First-principles data

DFT-PBEsol predicts that Co_Pt (site 4 of 4) in tetragonal ScFe₂Pt₉ intermetallic in P4/mmm, tetragonal (Co doping level: 11.1%) (remark: not the ground state) has an electronic DOS in a window of about ±0.4 eV centered on the Fermi energy of 0.815 states/eV per atom, a DOS spin polarization near E_F of -21.41 %, a cell spin magnetic moment of 10.11 μB and a maximum local spin moment of 3.296 μB. DFT-r2SCAN predicts that Al substituting for Ge (site 1 of 2) in Ni2Ge in P-62m (1 in 9) has an electronic DOS in a window of about ±0.4 eV centered on the Fermi energy of 0.553 states/eV per atom.